Calculated properties

* SiH4 adsorbed on GaN(10-10), with one OH on each top Ga and one H on each top N, coverage 1.01 per nm², intact: ωB97M-V//r2SCAN+rVV10 (remark: not checked against measurements) adsorption energy (negative if bound) -0.36 eV
* atomic Cl adsorbed on bare NiSi(010), in the setting Pnma, whose b is the shortest axis, coverage 0.89 per nm²: vdW-DF2 (remark: not checked against measurements; the thin slab distorts; the surface is metastable, as it has a lower form) adsorption energy (negative if bound) -3.26 eV, adsorption energy (against half a free Cl2 molecule) -2.13 eV